IrF4 (space group Fdd2); HSE06 hybrid DFT; computed direct gap Eg^dir 1.92 eV
KCaSmBr6 (space group P-31c, trigonal); HSE06 hybrid DFT (remark: 4f levels left out); computed direct gap Eg^dir 5.60 eV
KCd2AtO6 (space group R3, rhombohedral); r2SCAN meta-GGA; computed direct gap Eg^dir 0.81 eV; bandgap calculated with spin–orbit coupling (SOC) 0.79 eV; computed direct band gap with SOC 0.83 eV
Cs2CaPuBr6 (space group Fm-3m, cubic); r²SCAN+rVV10; computed direct gap Eg^dir 0.44 eV
RbInI4 (space group R3c); HSE06 hybrid DFT; computed direct gap Eg^dir 3.47 eV; bandgap calculated with spin–orbit coupling (SOC) 3.16 eV; computed direct band gap with SOC 3.16 eV
ZnC4N2S4O8F12 (space group P21/c, monoclinic); HSE06 hybrid DFT; computed direct gap Eg^dir 7.66 eV; bandgap calculated with spin–orbit coupling (SOC) 7.63 eV
K6Br5Cl (space group C2/m, monoclinic); HSE06 hybrid DFT; computed direct gap Eg^dir 5.76 eV; bandgap calculated with spin–orbit coupling (SOC) 5.59 eV; computed direct band gap with SOC 5.59 eV
NaPuO2(CO3) (space group P63/mmc, hexagonal); HSE06 hybrid DFT; computed direct gap Eg^dir 4.59 eV
Y2SiI2 (space group R-3m, rhombohedral); HSE06 hybrid DFT; computed direct gap Eg^dir 0.90 eV; bandgap calculated with spin–orbit coupling (SOC) 0.37 eV; computed direct band gap with SOC 0.90 eV
BaPtS3 (space group P63/mmc, hexagonal); HSE06 hybrid DFT; computed direct gap Eg^dir 1.89 eV; bandgap calculated with spin–orbit coupling (SOC) 1.60 eV; computed direct band gap with SOC 1.78 eV
CeAg2TeO6 (space group R-3, rhombohedral); HSE06 hybrid DFT; computed direct gap Eg^dir 2.78 eV; bandgap calculated with spin–orbit coupling (SOC) 2.57 eV; computed direct band gap with SOC 2.67 eV
Rb2NaFeOF5 (space group I4mm, tetragonal); HSE06 hybrid DFT; computed direct gap Eg^dir 3.69 eV
CsRb2Tl3Cl6 (space group C2/m); HSE06 hybrid DFT; computed direct gap Eg^dir 4.50 eV; bandgap calculated with spin–orbit coupling (SOC) 4.16 eV; computed direct band gap with SOC 4.31 eV
Tl2Au2UTe4 (space group C2/m, monoclinic); r²SCAN+rVV10; computed direct gap Eg^dir 0.41 eV; bandgap calculated with spin–orbit coupling (SOC) 0.18 eV
Cs2Sn2Ge2O7 (space group P-3m1, trigonal); HSE06 hybrid DFT; computed direct gap Eg^dir 4.12 eV; bandgap calculated with spin–orbit coupling (SOC) 3.68 eV; computed direct band gap with SOC 4.11 eV
CeV3(BO3)4 (space group R32, rhombohedral); HSE06 hybrid DFT; computed direct gap Eg^dir 2.96 eV